compound; symmetry; case; functional; result
lead palladium iridium oxide (PbPdIrO₆); P3̄1c, #163; -; r2SCAN + spin-orbit coupling; "magnetic anisotropy constant 25.9 MJ/m³; magnetic anisotropy energy 20 meV per magnetic atom"
silver magnesium vanadium oxide (AgMgVO₄); Pnma, #62; nickel on the magnesium site; r2SCAN with HSE06 band edges; "transition level below conduction band (0/-1) 0.61 eV; transition level above valence band (-1/-2) 3.74 eV; transition level below conduction band (-1/-2) 0.07 eV"